VZrTa2Ge2 in I4mm was studied in r2SCAN, where its formation energy equals -0.40 eV/atom.

Within HSE06, Cu3Au-type VIr₃ is found to have a formation energy of -0.59 eV/atom.

MgHgO2 in R-3m was studied in MACE-MPA-0 (machine-learned potential), where its formation energy equals -1.64 eV/atom.

Within MS-PBEl, tetragonal Au₃SbSe₄ in I4̄2m is found to have a formation energy of 0.08 eV/atom.